Calculated properties

1. rhombohedral Bi2Se3 (space group R-3m), Nb on Bi's site: G₀W₀@r2SCAN + r2SCAN+rVV10 relaxation energies (remark: spin-orbit coupling matters here, and is left out; less sure for a partly filled d or f shell; not converged with the cell's size; not checked against measurements) trap level Et − Ev (2+/+) 0.73 eV
2. 4H-SiC, Al_{Si}-O_{i} pair, in its lowest form at each charge: r²SCAN (remark: one charge would lose its carrier to a band; not checked against measurements) trap level Et − Ev (+/0) -0.07 eV, pressure coefficient of ε(+1/0) − EV 3 meV/GPa, pressure coefficient of the (+1/0) transition level relative to the conduction band, as depth below the CBM 0 meV/GPa
3. InAl3As4 (space group P-43m), Nb on Al's site, an ordered alloy: r2SCAN with HSE06 band edges (remark: less sure for a partly filled d or f shell; a charge may not be stable) trap level Et − Ev (2+/+) 0.21 eV, trap depth Ec − Et (2+/+) 1.94 eV, trap level Et − Ev (0/−) 2.08 eV, trap depth Ec − Et (0/−) 0.07 eV
4. Ga7AlAs8 (space group #216), Pt_{Ga} center, an ordered alloy, on the 4a site with 4 As neighbours at a mean 2.46 Å: HSE (remark: spin-orbit coupling matters here, and is left out; less sure for a partly filled d or f shell; a charge may not be stable) trap level Et − Ev (−/2−) 1.25 eV, trap depth Ec − Et (−/2−) 0.23 eV
5. intralayer interstitial Al in free-standing monolayer MoSe2 (2H phase): rev-vdW-DF2 (remark: the same atoms are lower as another defect; its charges may be different centres; such values missed their lab check) trap level Et − Ev (+/0) 0.12 eV, trap depth Ec − Et (+/0) 1.37 eV, position of the +1/0 defect transition level relative to E_vac -5.41 eV, trap level Et − Ev (0/−) 0.92 eV, trap depth Ec − Et (0/−) 0.57 eV, position of the 0/-1 defect transition level relative to E_vac -4.61 eV
6. wurtzite GaN (space group P63mc), Cd on Ga's site next to Fe on Ga's site, in its lowest form at each charge: r²SCAN (remark: the spin is unsure; its two charges lie on unlike sites or axes; not checked against measurements) trap level Et − Ev (+/0) 0.07 eV, pressure coefficient of ε(+1/0) − EV 2 meV/GPa, pressure coefficient of the (+1/0) transition level relative to the conduction band, as depth below the CBM 34 meV/GPa
7. InGaZnO4 (space group P2/m), Li on Zn's site next to N on O's site, with its cations ordered, on the O site with 2 Ga + 2 Zn neighbours at a mean 2.03 Å, net spin 1 μB at charge +1 and 0 μB at charge 0: r²SCAN (remark: one charge is never the lowest (negative U); the spin is unsure; this method missed its lab check) trap level Et − Ev (+/0) 0.62 eV, trap depth Ec − Et (+/0) 1.18 eV
8. zincblende InP (space group #216), Ir_{In} center, in its lowest form at each charge: r²SCAN (remark: the spin is unsure) trap level Et − Ev (+/0) 0.54 eV, pressure coefficient of ε(+1/0) − EV -8 meV/GPa, pressure coefficient of the (+1/0) transition level relative to the conduction band, as depth below the CBM 93 meV/GPa
9. InAlP2 (space group #115), Sn_{In} center: HSE (remark: a lower state may be missing; a charge may not be stable; this method missed its lab check) trap level Et − Ev (+/0) 2.11 eV, trap depth Ec − Et (+/0) 0.16 eV, trap level Et − Ev (0/−) 2.17 eV, trap depth Ec − Et (0/−) 0.09 eV
10. diamond cubic Si, As_{Si}-Sb_{Si} pair, net spin 0 μB at charge +2 and 1 μB at charge +1: HISS (remark: the pair isn't bound at some charges; this method missed its lab check) trap level Et − Ev (2+/+) 1.02 eV, trap depth Ec − Et (2+/+) 0.40 eV
11. rhombohedral LaAlO3 (space group #167), Cr_{Al} center, net spin 1 μB at charge +2 and 2 μB at charge +1: HSE trap level Et − Ev (2+/+) 0.43 eV, trap depth Ec − Et (2+/+) 5.03 eV
12. GaAlSb2 (space group #115), B_{i} center, an ordered alloy: r2SCAN+rVV10 with HSE06 band edges (remark: a lower state may be missing; the guest may have taken a host atom's site; spin-orbit coupling matters here, and is left out) trap level Et − Ev (+/−) 0.78 eV, trap depth Ec − Et (+/−) 0.31 eV
13. monoclinic ZrO2, Fe_{Zr} center, net spin 6 μB at charge +2 and 5 μB at charge +1: HSE (remark: the host itself traps this carrier about as well) trap level Et − Ev (2+/+) 0.41 eV, trap depth Ec − Et (2+/+) 4.88 eV
14. Ti-for-S substitution in a freestanding 1T-phase HfS2 monolayer: rev-vdW-DF2 (remark: its spin or shape changed in this method; such values missed their lab check) trap level Et − Ev (−/2−) 1.79 eV, trap depth Ec − Et (−/2−) -0.57 eV, position of the -1/-2 defect transition level relative to E_vac -4.73 eV
15. MgZn3Se4 (space group P-43m), interstitial Pd, an ordered alloy: r2SCAN with HSE06 band edges (remark: a lower state may be missing; less sure for a partly filled d or f shell; the host's gap may be too narrow) trap level Et − Ev (+/0) 0.83 eV, trap depth Ec − Et (+/0) 1.81 eV
16. α-quartz SiO2 (space group P3221), Zr on Si's site next to interstitial O, net spin 1 μB at charge +1 and 0 μB at charge 0: r²SCAN (remark: it has rearranged away from the named sites; this method missed its lab check) trap level Et − Ev (+/0) 0.73 eV, trap depth Ec − Et (+/0) 5.87 eV
17. As2Se3 (space group #12), Ag_{As} center, on the 4i site with 6 Se neighbours at a mean 2.68 Å: HSE (remark: may be too deep; less sure for a partly filled d or f shell; a charge may not be stable; this method missed its lab check) trap level Et − Ev (0/−) 0.08 eV, trap depth Ec − Et (0/−) 0.94 eV, trap level Et − Ev (−/2−) 0.21 eV, trap depth Ec − Et (−/2−) 0.81 eV, trap level Et − Ev (2−/4−) 0.99 eV, trap depth Ec − Et (2−/4−) 0.03 eV
18. cristobalite-like GeSe2 (space group #122), Mo_{i} center: HSE (remark: a lower state may be missing; less sure for a partly filled d or f shell; the host's gap may be too narrow; this method missed its lab check) trap level Et − Ev (3+/2+) 0.43 eV, trap depth Ec − Et (3+/2+) 2.02 eV, trap level Et − Ev (2+/+) 1.21 eV, trap depth Ec − Et (2+/+) 1.24 eV, trap level Et − Ev (+/0) 1.62 eV, trap depth Ec − Et (+/0) 0.83 eV
19. ordered inverse spinel Zn2SnO4 (space group #91), Pd_{Sn} center: DD-RSH-CAM (remark: less sure for a partly filled d or f shell; the carriers may be the host's own; a charge may not be stable; the host's gap may be too wide) trap level Et − Ev (2+/+) 1.13 eV, trap depth Ec − Et (2+/+) 3.64 eV
20. monoclinic HfO2 (space group #14), W_{i} center, net spin 0 μB at charge +2 and 1 μB at charge +1: DD-r2SCAN trap level Et − Ev (2+/+) 4.29 eV, trap depth Ec − Et (2+/+) 2.29 eV
21. zincblende ZnS (space group #216), Na_{i} center: r2SCAN with HSE06 band edges + a hydrogenic model with r2SCAN's band mass (remark: a lower state may be missing; the host's gap may be too narrow) trap level Et − Ev (+/0) 3.34 eV, trap depth Ec − Et (+/0) 0.04 eV
22. alpha-GeSe (space group #62), Au_{Ge} center: r2SCAN+rVV10 with HSE06 band edges (remark: spin-orbit coupling matters here, and is left out; less sure for a partly filled d or f shell; a charge may not be stable; this method missed its lab check) trap level Et − Ev (−/3−) 1.10 eV, trap depth Ec − Et (−/3−) 0.26 eV
23. MgAl2O4 spinel (space group Fd-3m), interstitial P: HSE (remark: a lower state may be missing; the guest may have taken a host atom's site; an unsure finite-size correction; the host's gap may be too narrow; this method missed its lab check) trap level Et − Ev (5+/3+) 2.79 eV, trap depth Ec − Et (5+/3+) 4.39 eV
24. anatase TiO2, Ge_{Ti} center, net spin 1 μB at charge +1 and 0 μB at charge 0: HISS (remark: the host itself traps this carrier about as well; this method missed its lab check) trap level Et − Ev (+/0) 1.19 eV, trap depth Ec − Et (+/0) 3.28 eV
25. rhombohedral BaTiO3 (space group R3m), interstitial Ru: r2SCAN with HSE06 band edges (remark: not converged with the cell's size; a lower state may be missing; less sure for a partly filled d or f shell; a charge may not be stable; an unsure finite-size correction; the carriers may be the host's own; the host's gap is unsure) trap level Et − Ev (6+/5+) 0.24 eV, trap depth Ec − Et (6+/5+) 3.72 eV
26. rutile SnO2, Pt_{Sn} center, in its lowest form at each charge: r²SCAN (remark: not checked against measurements) trap level Et − Ev (+/0) 0.33 eV, pressure coefficient of ε(+1/0) − EV 6 meV/GPa, pressure coefficient of the (+1/0) transition level relative to the conduction band, as depth below the CBM 47 meV/GPa
27. zircon (ZrSiO4), K_{Si} center: DD-RSH-CAM trap level Et − Ev (2+/+) 2.73 eV, trap depth Ec − Et (2+/+) 5.27 eV, trap level Et − Ev (−/3−) 4.16 eV, trap depth Ec − Et (−/3−) 3.84 eV
28. ferroelectric LiTaO3 (space group #161), Pt_{i} center: DD-RSH-CAM (remark: a lower state may be missing; spin-orbit coupling matters here, and is left out; less sure for a partly filled d or f shell; an unsure finite-size correction; a charge may not be stable; the carriers may be the host's own; the guest may have taken a host atom's site; this method missed its lab check) trap level Et − Ev (6+/5+) 1.16 eV, trap depth Ec − Et (6+/5+) 5.38 eV
29. Al8SbAs7 (space group #216), Pb_{Al} center, an ordered alloy, on the 16e site with 4 As neighbours at a mean 2.48 Å: r2SCAN with HSE06 band edges (remark: spin-orbit coupling matters here, and is left out; a charge may not be stable; this method missed its lab check) trap level Et − Ev (0/−) 1.65 eV, trap depth Ec − Et (0/−) 0.00 eV
30. wurtzite ZnO (space group P63mc), In on Zn's site next to a vacancy of Zn, in its lowest form at each charge: HSEsol (remark: not checked against measurements) trap level Et − Ev (+/0) 0.36 eV, pressure coefficient of ε(+1/0) − EV -21 meV/GPa, pressure coefficient of the (+1/0) transition level relative to the conduction band, as depth below the CBM 35 meV/GPa
31. Cu adatom defect in free-standing monolayer MoTe2 (2H phase): HSE (remark: the same atoms are lower as another defect; a charge is only barely stable; such values missed their lab check) trap level Et − Ev (0/−) 1.43 eV, trap depth Ec − Et (0/−) 0.14 eV, position of the 0/-1 defect transition level relative to E_vac -3.79 eV
32. beta-Si3N4, Va_{N}-H_{i} pair, on the N site with 3 Si neighbours at a mean 1.73 Å, net spin 0 μB at charge 0 and 1 μB at charge -1, in a metastable form at charge -1: r²SCAN (remark: one charge is never the lowest (negative U); this method missed its lab check) trap level Et − Ev (0/−) 4.15 eV, trap depth Ec − Et (0/−) 0.84 eV